Q: What does DFT-r2SCAN give for Ir1 Rh3 (space group Cmmm, orthorhombic)?
A: The reflectance (450 nm) is 77 %, the reflectance (550 nm) is 82 %, the reflectance (633 nm) is 81 % and the reflectance (650 nm) is 81 %.